Calculated properties

In-doped monoclinic HfO$_2$ (P21/c) with In on 6.25% of cation sites and charge-compensating vacancies on 1.56% of O sites, Hf$_{30}$In$_2$O$_{63}$ SQS supercell, one configuration, matched to the polar phase's (001) plane at -2% biaxial strain, own lowest-energy orientation | r2SCAN+rVV10 | mean Bader charge of O -1.35 e
MgZnSe2 (P-4m2), Ru on Zn's site, an ordered alloy | DD-RSH-CAM (remark: less sure for a partly filled d or f shell) | transition level above valence band (+2/+1) 0.31 eV | transition level below conduction band (+2/+1) 3.44 eV | transition level above valence band (+1/0) 1.05 eV | transition level below conduction band (+1/0) 2.70 eV | transition level above valence band (0/-1) 2.82 eV | transition level below conduction band (0/-1) 0.93 eV
(101) surface of α-cristobalite SiO$_2$ with 4.9 Q³ silanols/nm², band of the rock of CH3 bonded to Si (the highest in wavenumber of 3 such; 3 modes per cell) at the reacting site before the step O-SiMe3* + Al2Me6 → O-Al2Me5* + SiMe4 (earlier: SiMe3(NMe2) binds at O-H and loses NMe2 as HNMe2), computational cell 1.6 nm² in area | r2SCAN+rVV10 (remark: not checked against measurements) | infrared intensity (per cell, field normal to the surface) 18 km/mol
orthorhombic titanium disilicide (Fddd), free-standing 0.87 nm thick (111) film, axes labelled so that a is shortest and c longest, 14-layer slab, both surfaces Si-terminated, cut plane 0.28 Å above the next Si layer, 4.4 Cl atoms/nm² in an ordered overlayer on the upper surface | PBEsol on rescaled r2SCAN geometries (remark: this method missed its lab check on elements' work functions) | work function (mean of the top and bottom faces) 4.88 eV
organosilicate glass (SiCOH) with one methyl group to three Si (modelled as Si30C10O55H30), reaction Si-CH3 + HBr → Si-Br + CH4 of one molecule with one Si-CH3 bond, at one 1.84 Å bond picked for a low transition state, with the attacked Si bonded to 3 O and 1 C, and the leaving C to 3 H and 1 Si at angles of 111°, 111° and 111° to the bond, at the transition state | r2SCAN+rVV10 (remark: the glass is a bond-switching model) | imaginary wavenumber with the rest of the glass held still 181 cm-1 | distance from the attacked Si to the leaving C 2.31 Å | distance from the attacked Si to the molecule's Br 3.01 Å | distance from the molecule's Br to the transferred H 2.15 Å | distance from the leaving C to the transferred H 1.18 Å
Ru(CH$_2$CHCHCH$_2$)(CO)$_3$* → Ru(CH$_2$CHCHCH$_2$)(CO)$_2$* + CO* on Ru(0001) precovered with 10.1 O atoms/nm², slab area 1.59 × 10⁻¹⁴ cm² per cell | harmonic transition-state theory on rev-vdW-DF2 (remark: this method missed its lab check on clean surfaces' barriers; a ligand is bound by another atom than usual; the barrier may be too high, as the path starts above the reactants' lowest state; the saddle has no imaginary mode on a rigid slab; may be too fast, as any rise to the separated fragments isn't counted) | log10 of the forward rate constant in s⁻¹ (200 °C) 8.5 | log10 of the forward rate constant in s⁻¹ (300 °C) 9.3 | log10 of the forward rate constant in s⁻¹ (400 °C) 9.9
wurtzite GaN (P63mc), Si on Ga's site next to interstitial F, charge 0, Cs symmetry | RPBE at r2SCAN's lattice (remark: further local modes may be missing) | bond length F-Si (at the defect) 1.810 Å
fluorinated (110) surface of rutile SnO$_2$ bearing 9.3 F atoms per nm², reaction Sn* + 4 F* + 3 CH4(g) → Sn vacancy + SnF(CH3)3(g) + 3 HF(g) at a top Sn atom (originally bonded to 5 O and 1 F), periodic surface cell, 1.29 nm² in area | RPBE//r2SCAN+rVV10 (remark: r2SCAN+rVV10 missed its lab check on which materials etch; sensitive to the slab's thickness) | overall reaction energy per atom removed 4.69 eV
bare amorphous Al2O3, intact adsorbed BCl3, coverage 0.90 per nm² | r2SCAN on r2SCAN+rVV10 geometries (remark: one small patch, and a learned potential made the glass; at best metastable, as a reacted form is lower; a bond of the surface opens) | shift of the vacuum level by the adsorbate (relative to the adsorbate-free surface) 0.32 eV
bare β-Ga2O3(010), ordered monolayer of the amine C12H27N (R-NH2 → RNH2*, R = dodecyl), 4.37 molecules per nm², 3 per cell | r2SCAN+rVV10 on rev-vdW-DF2 geometries (remark: this kind of calculation missed its lab check; such changes were mostly too negative; includes a rearrangement of the surface) | change in work function on coating (the step in the vacuum level, with no band bending) -2.53 eV
INT3 species formed when water cleaves the Si-O bond of the SiO$_2$ cluster model Si(OH)$_3$-OSi(OSiH$_3$)$_3$ in aqueous solution, 3 further explicit waters, in pure water, associative path; at this point: adduct | ωB97M-V/SMD//B3LYP-D4 | Si-O Wiberg bond order (bond to the leaving group) 0.33 | intrinsic atomic orbital charge on the central Si 1.88 e | intrinsic atomic orbital charge on the leaving O -0.85 e
TeO$_2$ in the amorphous state, reaction Te-O + H2O → Te-OH + H-O of one molecule with one Te-O bond, single 2.13 Å bond picked for low TS energy, attacked Te 4-fold coordinated by O, leaving O 2-fold coordinated by Te, bond angle at that O 112° | PBE0-D3(BJ) on r2SCAN+rVV10 geometries (remark: barely checked against measurements; a learned potential made the glass; other bonds change too; probably about 0.2 eV too low, to judge by coupled cluster on molecules; includes the molecule's move from another atom, where it may react more easily; a higher saddle may lie on the way) | activation barrier (from the molecule's lowest state beside the bond) 0.67 eV
Ge (Fd-3m), interstitial C at the perfect screw dislocation, Burgers vector 1/2⟨110⟩, line along ⟨110⟩, core structure: glide set, reconstructed with a double period, one defect per 16.1 Å of line | r2SCAN | distance from C to its nearest atom (at the core, charge 0) 2.01 Å | Löwdin charge of C (at the core, charge 0) -0.68 e | distance of its best site from the core's centre (charge 0) 1.1 Å | excess Voronoi volume of its best site in the clean core (charge 0) 3.8 %
a bilayer of BiTeBr (Te-Bi-Br from the bottom) on BiTeBr (Br-Bi-Te from the bottom) sliding from AcB CaB to AcB AbC stacking, sites lettered from the bottom, anions in capitals | optB86b-vdW (remark: not checked against measurements; sensitive to the choice of valence shells) | interlayer binding energy 19.72 meV/Å² | sliding barrier 26.64 meV per unit cell | sliding barrier per area 1.691 meV/Å² | peak interlayer shear stress 351 MPa
bare AlN(10-10), ordered monolayer of the sulfonic acid C4H10O3S (R-SO3H → RSO3* + H*, R = butyl, H* on a surface anion), 4.32 molecules per nm², 2 per cell | rev-vdW-DF2 (remark: this kind of calculation missed its lab check; such changes were mostly too negative) | change in work function on coating (the step in the vacuum level, with no band bending) -0.25 eV
stepped Ag(100) surface with a single Ti adatom at a close-packed step | transition-state theory on PBEsol with r2SCAN+rVV10's prefactor (remark: the same calculation in r2SCAN+rVV10 missed its lab check on barriers; the adatom is metastable, as it's lower once it enters or rearranges the surface) | rate per path of hopping on the terrace (25 °C) 22 s⁻¹ | rate per path of hopping on the terrace (100 °C) 4000 s⁻¹ | rate per path of hopping on the terrace (250 °C) 1.6e+06 s⁻¹ | rate per path of hopping on the terrace (400 °C) 4.3e+07 s⁻¹
gaseous Mg(SiH3)Cl, name: chloro(silyl)magnesium | binary-encounter-Bethe (BEB) theory on G0W0 levels//ωB97X-D3(BJ) (remark: not checked against measurements) | total electron-impact ionization cross section at 10 eV 0.0511 Å² | total electron-impact ionization cross section at 12 eV 0.648 Å² | total electron-impact ionization cross section at 15 eV 2.77 Å² | total electron-impact ionization cross section at 20 eV 5.85 Å² | total electron-impact ionization cross section at 30 eV 9.42 Å² | total electron-impact ionization cross section at 50 eV 11.4 Å²
Si2H6 adsorbed on Si-terminated CoSi2(111) precovered with 2.7 Me-amd per nm², 1.49 nm² cell, Me-amd: N,N'-dimethylacetamidinate | RPBE//rev-vdW-DF2 (remark: the same calculation in rev-vdW-DF2 missed its lab check on clean surfaces; the layer has a lower arrangement that the search missed; the clean surface's cell may differ in width) | change in adsorption energy from the clean surface (positive if weaker) -0.34 eV
reaction Cu(P(CH3)3)(acac)* → Cu(acac)* + P(CH3)3* on Al-terminated θ-CuAl2(001) precovered with 1.6 acac per nm², 1.83 nm² cell, acac: acetylacetonate | optB88-vdW//rev-vdW-DF2 (remark: the same calculation in rev-vdW-DF2 missed its lab check on clean surfaces' barriers; the surface itself rearranges; an adsorbed state may be short-lived; it may split as it lands; the saddle has no imaginary mode on a rigid slab) | activation barrier from the adsorbed reactant 0.67 eV
Nb-doped 2H-MoTe$_2$ (P63/mmc) with 4.17% of Mo sites substituted (5.4×10²⁰ cm⁻³), layered bulk, periodic dopants (q = 0), undoped r2SCAN+rVV10 cell, w/o SOC | TASK on r2SCAN+rVV10 geometries (remark: the same calculation in HSE06 missed its lab check) | calculated change in the band gap (undoped host with as many holes in jellium) 0.003 eV
S migration along the Σ9 (221)[1$\bar{1}$0] symmetrical tilt grain boundary in fcc Ir | RPBE (remark: the same calculation in r2SCAN missed its lab check) | segregation energy from its most stable site in bulk Ir (negative if bound) -1.37 eV
an extra Rh atom in amorphous Zn2SiO4, charge 0, mean over cells' lowest sites | r2SCAN+rVV10 on r2SCAN geometries (remark: not checked against measurements; a learned potential made the glass; the glass settled further in some cells) | solution energy (against bulk Rh) 2.43 eV | solution energy (against a free Rh atom) -3.35 eV
vacuum-separated HfO$_2$ (011) slab containing 8 cation planes and constructed from the non-centrosymmetric orthorhombic structure (space group Pca2_1), polar axis along c, 3 O replaced by NH on each surface per 37 Å² cell | LDA on r2SCAN+rVV10 geometries (remark: not checked against measurements; includes the effect of the field from its faces' net charge; the bare film is only metastable; it may have no barrier to the lower form; only metastable) | energy change from the bare film (per O replaced by NH, taking up NH3 and giving off H2O, negative if favorable) 0.893 eV
Sr,Ta co-doped antipolar orthorhombic Pbca HfO$_2$ with 3.12% Sr and 6.25% Ta on the cation sites, fully relaxed, single Hf$_{29}$Ta$_2$SrO$_{64}$ SQS | r2SCAN+rVV10 | mean Bader charge of Ta 3.04 e | mean Bader charge of Hf 2.73 e | mean Bader charge of Sr 1.59 e | mean Bader charge of O -1.36 e
amorphous mixed oxide of indium, gallium and zinc in the atomic proportions 2:3:1, O atom (bonded to 1 In and 2 Ga; 2.68 Å from the defect) at an O vacancy holding two H (charge 0; as two H on metals; the missing O was bonded to 1 In and 2 Ga; nearest metals Ga at 2.0 Å, In at 2.1 Å, Ga at 2.5 Å, In at 3.0 Å and Ga at 3.4 Å) | LAK on r2SCAN geometries (remark: such values missed their lab check; a learned potential made the glass) | quadrupole coupling C_Q of ¹⁷O 4.83 MHz
SnF$_4$(001) slab, ligand transfer F* + TiCl4 → Cl* + TiFCl3, which hands Cl to a top Sn atom (originally bonded to 6 F; already with 1 Cl in place of as many F), periodic surface cell, 1.65 nm² in area | r2SCAN+rVV10 (remark: not checked against measurements; the product has a lower form) | reaction energy (from the separated reactants to the separated products) 1.44 eV | desorption energy of the gaseous product 1.23 eV
monoclinic ZrO2 (P21/c), Mg on Zr's site, net spin 0 μB at charge 0 and 1 μB at charge -1 | r2SCAN (remark: one charge is never the lowest (negative U); from an extrapolated curve; such values missed their lab check) | relaxation energy (charge 0, from the geometry of charge -1) 1.94 eV | relaxation energy (charge -1, from the geometry of charge 0) 3.77 eV
hafnon (hafnium silicate), Mn replacing Hf (Mn$_{Hf}$), charge -2, spin 5/2, about D2d symmetry, nucleus: O with 1 Si at 1.60 Å, 1 Hf at 2.15 Å and 1 Mn at 2.17 Å, 2.17 Å from the atom with the most spin, mean of 4 alike | HSE06 | isotropic ¹⁷O hyperfine coupling a -8.44 MHz | axial ¹⁷O hyperfine coupling b (A∥ = a + 2b) -1.11 MHz | quadrupole coupling eQVzz/h of ¹⁷O -2.71 MHz | field-gradient asymmetry η 0.78 | net spin on the atom (in its Voronoi cell) 0.038 electrons | net s spin on the atom (in its PAW sphere) 0.004 electrons
NH$_3$* + O* → NH$_2$* + OH* on Si-terminated Mo$_5$Si$_3$(110) | r2SCAN+rVV10//rev-vdW-DF2 (remark: not checked against measurements) | reaction energy (each species adsorbed separately) -0.14 eV
SiH$_2$I$_2$(a) → SiHI$_2$(a) + H(a) on Si-terminated Mo$_3$Si(110) predosed to a coverage of 8.9 Cl atoms/nm², slab area 1.35 × 10⁻¹⁴ cm² per cell | r2SCAN+rVV10//rev-vdW-DF2 (remark: the same calculation in rev-vdW-DF2 missed its lab check on clean surfaces' barriers; the surface itself rearranges; the barrier may be too high, as the path starts above the reactants' lowest state; the layer rearranges into a higher form than its reference, and a lower one may exist) | reverse activation barrier from the separately adsorbed products 1.93 eV
amorphous Ga-Zn oxide (Ga:Zn = 1:2), Ga atom (with a share of the trapped electrons; neighbours O at 1.88, 1.90 and 1.91 Å; nearest metal Zn at 2.42 Å; 4.68 Å from the defect) at interstitial H (charge -1; as a hydroxyl; nearest metals Ga at 2.5 Å, Zn at 2.6 Å, Zn at 2.7 Å, Zn at 2.8 Å and Ga at 2.8 Å) | HSE06 ΔSCF on r2SCAN geometries (remark: not checked against measurements; a learned potential made the glass; metals trap two of the electrons, and in HSE06 such forms are almost never as stable as charge +1; without the cell's charged background, about 0.2 eV higher per unit of positive charge) | core-level Ga 2p binding-energy shift (relative to its element's mean in the defect-free film) -0.57 eV
gas-phase reaction of (η5-C5H5)Ni(NO) with HI to form NiI(NO) and C5H6 | transition-state theory with Eckart tunneling on ωB97M-V//ωB97X-D3(BJ) (remark: this method missed its lab check on rates; spin-contaminated) | log10 of the rate constant in cm³ molecule⁻¹ s⁻¹ (100 °C, high-pressure limit) -23.6 | log10 of the rate constant in cm³ molecule⁻¹ s⁻¹ (200 °C, high-pressure limit) -21.1 | log10 of the rate constant in cm³ molecule⁻¹ s⁻¹ (300 °C, high-pressure limit) -19.5 | log10 of the rate constant in cm³ molecule⁻¹ s⁻¹ (400 °C, high-pressure limit) -18.3